Simulation summary

With r2SCAN with HSE06 band edges, we obtain for Vac_Al in SrGaAlS₄ (P4/nbm) (remark: further charges may be stable) a zero-phonon line energy E_ZPL for capture of an electron by the defect with charge +1 of 2.02 eV, a reorganization energy for electron capture by the q = +1 defect of 1.57 eV, a mean phonon energy ħω for electron capture at q = +1 of 29 meV and a classical electron capture barrier ΔEb (initial charge +1) of 0.03 eV.